{"compound": "tetragonal LaIr₂GaGe(100)", "space_group": "#129", "system": "12.6 Å thin film", "method": "MS-PBEl", "electronic DOS in a window of about ±0.2 eV centered on the Fermi energy [states/eV per atom]": 0.540}
{"compound": "orthorhombic AgNi₂GaF₈", "space_group": "#65", "method": "DFT-LDA", "largest on-site spin moment [Bohr magnetons]": 0.000}